DFT results

FeCo3Pd3 [Imm2] was studied in EAM (force field), where its V/N equals 13 Å3/atom.

Ru substituting for Cu in CaCuO2 [P4/mmm] (1 in 8) was studied in PBEsol (remark: doubtful: differences from other cells or methods may come from unequal k-meshes, smearings or other settings), where its maximum local spin moment equals 1.615 μB.

tetragonal CsO2 [I4/mmm] was studied in r2SCAN, where its mean density of states in a window of roughly ±0.4 eV centred on E_F equals 1.497 states/eV per atom.

a Ni3Al(100) slab [Pmmn] (6.1 Å thick film) was studied in HSE06 (remark: doubtful: it includes the strain energy of another functional's geometry), where its surface formation energy equals 2.0 J/m2.

Within rMS-RPBEl, the point defect V_C[0] (next to 3 Nb and 3 Ti) in Ti3Nb2Al2C3 [R-3m] (40-atom cell, chemical potentials of the pure elements) (remark: doubtful: it includes the strain energy of another functional's geometry) is found to have a formation energy E_f of 2.1 eV.

Within PBEsol, the (100) surface of Ga3N2P [C2] (15.2 Å film) is found to have an ionization potential (IP) of 5.6 eV.

Within r2SCAN, the (001) surface of B20 NiSi [P213] (6.7 Å film) is found to have a mean density of states in a window of roughly ±0.2 eV centred on E_F of 0.352 states/eV per atom.

Within PBEsol, a RuPtNi2(110) slab [P4/mmm] (11.2 Å thick film) is found to have a mean density of states in a window of roughly ±0.2 eV centred on E_F of 1.347 states/eV per atom.

Within PBEsol, the point defect S_Se (next to 3 Cd and 1 Mg) in MgCd6ZnSe8 [P-42m] (1 out of 16) is found to have an energy of substitution of -0.2 eV.

Ag5Se [P-62m] was studied in r2SCAN, where its lattice parameter a equals 5.118 Å and its unit-cell parameter c equals 4.779 Å.

Sr2Pd6BSi [R-3m] was studied in HSE06, where its mean density of states in a window of roughly ±0.4 eV centred on E_F equals 0.327 states/eV per atom.

A neutral Al vacancy (next to 2 As and 2 Sb) in In3Al3As2Sb4 [Cm] (36-atom cell, from the pure elements) was studied in vdW-DF2 (remark: doubtful: it includes the strain energy of another functional's geometry), where its formation energy E_f equals 1.2 eV.

The point defect Bi_Te in AgGaSTe [I212121] (1 out of 8) was studied in r2SCAN, where its lattice parameter a equals 5.797 Å, its b equals 6.252 Å, its unit-cell parameter c equals 11.38 Å, its average distance from the impurity site to the 4 nearest atoms equals 2.771 Å and its relative variation of the volume per atom equals 0.204 %.

Within LDA, Ca3STe2 [P63/mmc] is found to have a reciprocal of the direction-averaged inverse hole effective mass of 0.342 mₑ.

Cd3ZnS3Te [Cm] was studied in PBEsol, where its heat of formation equals -0.6 eV per atom.

Within BEEF-vdW, the point defect V_La[0] (next to 1 Ni and 6 Pt) in La4Pt3Ni [Pmm2] (32-atom simulation cell) is found to have a mean density of states in a window of roughly ±0.4 eV centred on E_F of 0.733 states/eV per atom.

Within r2SCAN, a (10-10) film of Li3YAs2 (about 11 Å thick (on the ordered crystal's own axes), with Na for the outermost Li) is found to have a theoretical lowest direct band-gap energy E_dir of 0.399 eV.

Within BEEF-vdW, the point defect In_Ga in Ni2GaGeO6 [R3] (1 out of 4) (remark: doubtful: it includes the strain energy of another functional's geometry) is found to have an energy of substitution of 0.9 eV.

Within HSE12s, a Mg3Si2(100) slab [P43212] (5.2 Å thick film) is found to have a mean density of states in a window of roughly ±0.2 eV centred on E_F of 0.183 states/eV per atom.

Within PBEsol, MnFe3 [P4/mmm] is found to have a mean density of states in a window of roughly ±0.2 eV centred on E_F of 1.028 states/eV per atom, a mean Fermi velocity ⟨v_F⟩ of 2.515 10⁵ m/s, an electron spin polarization in an energy window around E_F of 42.18 % and a maximum local spin moment of 2.294 μB.

Within PET-OMAD-S (machine-learned potential), Au5Cu6Zn [Immm] is found to have a heat of formation of -0.1 eV per atom.

A neutral Hf-on-Al antisite in Hf3AlN2 [P63/mmc] (48-atom cell, from the pure elements) was studied in r²SCAN+D3(BJ)-ATM, where its formation energy E_f equals 0.5 eV.

Within r2SCAN, Ca9TeSe2C9 [P-62m] is found to have a strong-absorption edge at α = 10 × 10⁴ cm⁻¹ of 2.260 eV, a spectral reflectance at 589 nm of 25.75 %, a n(589 nm) of 3.059, an optical constant k at λ = 589 nm of 0.057, a n(193 nm) of 2.088 and an optical constant k at λ = 193 nm of 1.605.

Within HSE06, the (11-20) surface of RbLi2BiCl6 [R-3] (6.6 Å film) (remark: doubtful: the cells may differ in a second way, such as a distortion that only some of them made, so their differences needn't come from the stated change) is found to have an electron affinity of 3.1 eV.

The point defect Re_Ge in thortveitite-type Sc2Ge2O7 [C2/m] (1 out of 6) was studied in r2SCAN, where its total spin magnetic moment of the cell equals 1 μB.

Within r2SCAN, V5Se2S2 [C2/m] is found to have a lattice parameter a of 12.71 Å, a b of 3.245 Å, a unit-cell parameter c of 8.879 Å, a density of 5.913 g/cm^3, a mean nearest-neighbour (NN) spacing of 2.381 Å and a conventional unit cell angle β of 133.0 °.

Within r²SCAN+rVV10, the point defect Pb_Al in Al2C [P-3m1] (1 out of 18) is found to have an energy of substitution of 2.9 eV.

A neutral H interstitial in MgMnBi2S4Cl2 [C2/m] (30-atom cell) was studied in LDA (remark: not the ground state), where its total spin magnetic moment of the cell equals 14 μB and its maximum local spin moment equals 4.650 μB.

a K2OsO2Cl4(101) slab [I4/mmm] (5.4 Å thick film) was studied in HISS, where its theoretical lowest direct band-gap energy E_dir equals 4.200 eV.

a Ca2Ni2Ga3(100) slab [C2/m] (8.9 Å thick film) was studied in PBEsol, where its WF equals 3.2 eV.

a W3Cr2(110) slab [P4/mmm] (8.6 Å thick film) was studied in r2SCAN, where its surface formation energy equals 3.5 J/m2.

The point defect V_Zr[0] in ordered Hf1.5Zr0.5N [C2/m] (36-atom cell, chemical potentials of the pure elements) was studied in r2SCAN, where its formation energy E_f equals 3.9 eV.